DFT results

| Crystal | Space group | Theory | Result |
|---|---|---|---|
| PdSnSe4 | P2/m | r²SCAN+rVV10 | reflectivity at 450 nm 46 %; reflectivity at 550 nm 52 %; reflectivity at 633 nm 54 %; reflectivity at 650 nm 54 % |
| Rh5Ir | P4/mmm | r2SCAN | volume-normalized absorption cross section of a small nanosphere in water (400–700 nm) 6.3 μm²/μm³; volume-normalized absorption cross section of a small nanosphere in water (700–1350 nm) 1.5 μm²/μm³ |
| ScPdAg | Cmcm | r2SCAN | plasma frequency 3.61 eV; root-mean-square Fermi velocity 4.41 ×10⁵ m/s; figure of merit ρ0λ 18.5 ×10⁻¹⁶ Ω m²; minimum unscreened plasma frequency 3.07 eV; largest principal plasma frequency 3.93 eV; ρλ product along the best axis 15.7 ×10⁻¹⁶ Ω m² |
| SrNiAs | P-6m2 | r2SCAN | V/N 21.5 Å3/atom |
| BaBi(SeO3)2Cl | Cmc21 | r2SCAN | hole eff. mass (c direction) 8.5 m0; hole mass along the a-axis 9.9 m0; hole effective mass along the b axis 16 m0 |
| Ni6Cu5Si | Cmmm | r2SCAN | real part of the dielectric function at 633 nm -9.4; dielectric loss factor ε″ at 633 nm wavelength 17 |
| InGaAl2Cl8 | P-3m1 | r²SCAN+rVV10 | avg. Bader vol. (In) 32.0 Å^3; avg. Bader vol. (Ga) 25.2 Å^3; avg. Bader vol. (Al) 4.5 Å^3; avg. Bader vol. (Cl) 34.8 Å^3 |
| GaCrCl2F | P4/mmm | HSE06 | calculated bandgap energy 1.66 eV |